First-principles data

[LAK on r2SCAN geometries] low-density a-InGaZnO4 model with ρ = 5.24 g·cm⁻³, Ga atom (neighbours O at 1.81, 1.84 and 1.92 Å; nearest metal In at 2.99 Å; 1.82 Å from the defect) with the most spin in its sphere at an O vacancy (charge +1; the missing O was bonded to 2 Ga and 1 Zn; nearest metals Ga at 1.8 Å, Ga at 1.8 Å, Zn at 2.2 Å, Ga at 3.2 Å and In at 3.4 Å) (remark: a learned potential made the glass; this form is never the stable one in HSE06): net s spin on the atom (in its PAW sphere) = 0.064 electrons, net p spin on the atom (in its PAW sphere) = 0.074 electrons, net d spin on the atom (in its PAW sphere) = 0.014 electrons
[r²SCAN] bromellite (BeO), interstitial copper (remark: this charge state isn't settled; may be far off, from a poor partition): Bader charge of the Cu atom (defect charge -3) = -2.23 e, Bader charge of the Cu atom (defect charge -4) = -2.85 e
[ωB97X-D3(BJ)] gaseous InH⁻, doublet, anion of: indium monohydride: Hirshfeld charge on the In atom = -0.70 e, Hirshfeld charge on the H atom = -0.29 e, Hirshfeld spin population on the In atom = 0.97, Hirshfeld spin population on the H atom = 0.03
[r2SCAN+rVV10//rev-vdW-DF2] B atom transfer from adsorbed BBB to the Al-terminated RuAl(100) surface, leaving B2* (remark: the same calculation in rev-vdW-DF2 missed its lab check; the saddle has no imaginary mode on a rigid slab; the top lies below the separated reactants or products): activation barrier from the adsorbed reactant = 1.98 eV
[r2SCAN+rVV10//rev-vdW-DF2] reaction Ir(cyclo[CCH2CH2CHCHCH2CH2CH])(MeCp)* → Ir(MeCp)* + cyclo[CCH2CH2CHCHCH2CH2CH]* on Ir(111) precovered with 5.0 O per nm², supercell area of 1.61 nm² (remark: this method puts whole depositions too far uphill): reaction energy (each species adsorbed separately) = -0.24 eV
[LAK] interstitial O in a stack of amorphous SiO2 between W(110) electrodes with 1.8 more O per nm², 2.0 Å from the electrode's outer plane at interface 2, 8.8×10¹³ per cm² (remark: one site in one model; not checked against measurements): formation energy at the electrode's Fermi level (against O2 molecules) = -4.06 eV
[CCSD(T)//PBE0-D3(BJ)] gas-phase reaction Ti(OMe)4(C2H4) → Ti(OMe)4 + C2H4 (remark: not checked against measurements; a ligand is only loosely held): bond dissociation enthalpy at 298 K = 11.5 kJ/mol
[PBE0-D3(BJ)//ωB97X-D3(BJ)] dissociative ionization of gaseous HfF(OH)2 into Hf(OH)2 + F⁺ + 2 e⁻ by electron impact (remark: not checked against measurements): thermochemical threshold energy at 0 K = 24.15 eV
[RPBE + defect scattering theory] Ru2Si (Pnma, #62), interstitial nitrogen (remark: not checked against measurements): residual resistivity in the dilute limit (averaged over directions) = 29.4 μΩ cm per at.%
[HSE06-D3(BJ)//r2SCAN+rVV10] bare anatase TiO2(101) surface, reaction Ti(hfac)2* + Hhfac(g) → Ti(hfac)3* + H* (on O) at a top Ti atom (originally bonded to 5 O), 1.55 nm² supercell (remark: not checked against measurements; a state may be metastable; crowded by its periodic images; the last uptake includes an O atom's return to its site): reaction energy of the ligand's uptake = -1.05 eV
[ωB97M-V//PBE0-D3(BJ)] gaseous VCp2: energy of the broken-symmetry doublet relative to the quartet = 72.5 kJ/mol
[HSE] Si, substitutional silver atom, charge -2, spin 1/2, about C1 symmetry, nucleus: Si with 4 Si at 2.36 to 2.37 Å, 3.85 Å from the atom with the most spin: net spin on the atom (in its Voronoi cell) = 0.034 electrons, net s spin on the atom (in its PAW sphere) = 0.004 electrons, net p spin on the atom (in its PAW sphere) = 0.012 electrons, net d spin on the atom (in its PAW sphere) = 0.001 electrons
[r2SCAN+rVV10] one B atom on free-standing monolayer h-BN with a single B vacancy (remark: r2SCAN+rVV10 missed the one such barrier measured; the atom falls into the opening, which then holds it; leaving the opening costs more; changing places with one of the sheet's atoms may be far easier): barrier to pass through the sheet from where it lands = 0.00 eV
[rev-vdW-DF2] the reaction cyclo[CH(SiH)CHCHCHCH]* → (Cp)* + SiH* on Si-terminated CoSi2(111) (remark: this method missed its lab check; the barrier may be too low, as DFT didn't follow the whole path): activation barrier from the adsorbed reactant = 0.92 eV
[rev-vdW-DF2] reaction Al(N(CH3)2)3* → Al(N(CH3)2)2* + N(CH3)2* on Al-terminated θ-CuAl2(001) (remark: this method puts whole depositions too far uphill): reaction energy (each species adsorbed separately) = 0.05 eV
[r2SCAN+rVV10] hydroxylated m-ZrO2(-111) with 4.5 bridging OH/nm², reaction Ru(tmm)(CO)3 → Ru(tmm)(CO)2* + CO (Ru(tmm)(CO)3 = tricarbonyl(trimethylenemethane)ruthenium) at a full inhibitor layer of butanal (bound by butanal + H* → C4H9O*; 3.0 per nm²), less one molecule per cell,, surface cell area 1.33 nm²: Bader charge of the reacting O atom at the transition state = -1.28 e, Bader charge of the reacting Ru atom at the transition state = 0.86 e, Bader charge of the reacting C atom at the transition state = 1.09 e
[r2SCAN on r2SCAN+rVV10 geometries] bare NiAl(110), surface Al atom (bonded to 6 Ni and 4 Al, and to N and Si of the adsorbate; level with the adsorbate-free surface's top heavy atom) beside reacted trisilylamine (split into H7NSi3 (on Al and Ni) and 2 × H (on Ni)), coverage 1.08 per nm² (remark: other products may be lower): Bader charge of Al (ground state) = 1.91 e, Bader charge of Al (with the core hole, counting its charge) = 0.47 e
[transition-state theory on optB88-vdW//r2SCAN+rVV10] amorphous Si3N4 with 4.3 NH2 and 4.3 NH per 100 Å² of surface, Hf(NO3)4 adsorbed on a full inhibitor layer of acetylacetone (enol) (bound by Hacac + NH2* → C5H7O2* + NH3; 3.4 per nm²), less one molecule per cell,, surface cell area 1.16 nm² (remark: not checked against measurements; one patch of a glass that a learned potential made; the slab has a lower form; with estimated vibrations): Arrhenius activation energy of molecular desorption (250 °C) = 1.75 eV, log10 of the rate constant of molecular desorption in s⁻¹ (150 °C) = -0.3, log10 of the rate constant of molecular desorption in s⁻¹ (250 °C) = 3.7, log10 of the rate constant of molecular desorption in s⁻¹ (350 °C) = 6.4
[B3LYP-D4/C-PCM with no outer waters] [Y(C5H7O2)(H2O)6]²⁺ in aqueous solution, dodecahedral, singlet, ligand bound by 2 carbonyl O; ligand, in any protonation state: acetylacetonate: highest harmonic wavenumber = 3837 cm-1
[rev-vdW-DF2] CF4 adsorbed on Rh(111) (remark: this method missed its lab check): adsorption energy (negative if bound) = -0.16 eV, formation energy (against HF(g), CH4(g) and H2(g)) = 2.35 eV
[r²SCAN] Gd-substituted polar orthorhombic ZrO2 with Gd on 6.25% of cation sites and 1.56% of the O sites vacant to compensate it, (001) film, -3% biaxial strain, Zr30Gd2O63 SQS cell, single domain, axis 1 = long axis, axis 3 ∥ P (fluorite reference) (remark: not checked against measurements): piezoelectric constant e31 = 1.81 C/m², piezoelectric constant e32 = -2.09 C/m², piezoelectric constant e15 = 0.29 C/m², piezoelectric constant e24 = 1.36 C/m²
[GGA-PBEsol] Y2Ni12P7 (P-6, #174), r2SCAN-optimized geometry: product ρλ of resistivity and mean free path (constant mean free path, along a) = 60.2 ×10⁻¹⁶ Ω m², product ρλ of resistivity and mean free path (constant mean free path, along c) = 14.1 ×10⁻¹⁶ Ω m², product ρλ of resistivity and mean free path (constant mean free path, from the conductivity's mean over directions) = 28.8 ×10⁻¹⁶ Ω m²
[ωB97M-V//ωB97X-D3(BJ)] the gas-phase dissociative electron attachment e⁻ + InH2Et → InHEt + H⁻ (remark: not checked against measurements): thermochemical threshold energy at 0 K = 2.28 eV
[r2SCAN with HSE06 band edges] beta-Ga2O3 (C2/m, #12), beryllium-on-gallium substitution, Wyckoff position 4i, 4-fold coordinated by O at 1.85 Å on average, Δμi = 0 for all elements (elemental references) (remark: not checked against measurements): formation energy with Fermi level in mid gap = 0.15 eV, most stable charge with Fermi level in mid gap = -1 e